According to r2SCAN+rVV10, monoclinic BrIRh₂Te₂ (Cm) has a mean on site force constant (Rh) of 200 N/m, a mean on site force constant (Te) of 163 N/m, a mean on site force constant (I) of 87 N/m and a mean on site force constant (Br) of 67 N/m.
At the r2SCAN+rVV10 level, monoclinic As₂K₃NdS₈ (C2/c) shows a mean on site force constant (K) of 27 N/m, a mean on site force constant (Nd) of 132 N/m, a mean on site force constant (As) of 331 N/m and a mean on site force constant (S) of 122 N/m.
At the r2SCAN+U level, InCr(BF4)F2 (P1) shows a mean on site force constant (In) of 74 N/m, a mean on site force constant (Cr) of 227 N/m, a mean on site force constant (B) of 572 N/m and a mean on site force constant (F) of 178 N/m.
At the r2SCAN level, orthorhombic Cd₂OSe (Cmc2₁) shows a mean on site force constant (Cd) of 102 N/m, a mean on site force constant (O) of 140 N/m and a mean on site force constant (Se) of 89 N/m.
At the r2SCAN level, hexagonal Eu₂Ga₃Ir (P6₃/mmc) shows a mean on site force constant (Eu) of 82 N/m, a mean on site force constant (Ir) of 119 N/m and a mean on site force constant (Ga) of 94 N/m.
At the r2SCAN level, rhombohedral LiNbO₆Sr₃ (R3̄c) shows a mean on site force constant (Li) of 32 N/m, a mean on site force constant (Sr) of 129 N/m, a mean on site force constant (Nb) of 469 N/m and a mean on site force constant (O) of 155 N/m.
According to r2SCAN+rVV10, K3CuS2 (R-3c) has a mean on site force constant (K) of 33 N/m, a mean on site force constant (Cu) of 132 N/m and a mean on site force constant (S) of 98 N/m.
According to r2SCAN, Mg2RhIrO8 (Cmmm) has a mean on site force constant (Mg) of 153 N/m, a mean on site force constant (Rh) of 564 N/m, a mean on site force constant (Ir) of 777 N/m and a mean on site force constant (O) of 238 N/m.
According to r2SCAN, orthorhombic perovskite NbO₃Rb has a mean on site force constant (Rb) of 94 N/m, a mean on site force constant (Nb) of 490 N/m and a mean on site force constant (O) of 196 N/m.
According to r2SCAN+U, tetragonal CoMg₁₄MnO₁₆ (P4/mmm) has a mean on site force constant (Mg) of 185 N/m, a mean on site force constant (Co) of 199 N/m, a mean on site force constant (Mn) of 195 N/m and a mean on site force constant (O) of 192 N/m.
At the r2SCAN+rVV10 level, monoclinic BaSe₂ (C2/c) shows a mean on site force constant (Ba) of 69 N/m and a mean on site force constant (Se) of 83 N/m.
According to r2SCAN, MnPd2 (Pnma) has a mean on site force constant (Mn) of 105 N/m and a mean on site force constant (Pd) of 131 N/m.
According to r2SCAN, hexagonal GaPtTi (P6₃/mmc) has a mean on site force constant (Ti) of 110 N/m, a mean on site force constant (Pt) of 153 N/m and a mean on site force constant (Ga) of 148 N/m.
According to r2SCAN+rVV10, orthorhombic BaS₄Y₂ (Pnma) has a mean on site force constant (Ba) of 79 N/m, a mean on site force constant (Y) of 137 N/m and a mean on site force constant (S) of 101 N/m.
According to r2SCAN, orthorhombic O₃SrZn₂ (Immm) has a mean on site force constant (Sr) of 99 N/m, a mean on site force constant (Zn) of 162 N/m and a mean on site force constant (O) of 144 N/m.
At the r2SCAN+U level, orthorhombic CrInO₄ (Cmcm) shows a mean on site force constant (In) of 237 N/m, a mean on site force constant (Cr) of 703 N/m and a mean on site force constant (O) of 239 N/m.